First-principles data

crystal; space group; system; functional; result; observed
orthorhombic BaO3Ti; -; +1.5% uniaxial strain along [100]; GLLB-SC; electron effective mass 1.03 m0; unstrained BaO3Ti (phase not stated): electron mass 10 m_e (smallest effective mass, slightly oxygen-deficient)
MoO6W; No. 99; at 4.5 GPa; MACE-MPA-0 (machine-learned potential); lowest optical phonon frequency at Γ (imaginary shown as negative) -85.76 cm-1; -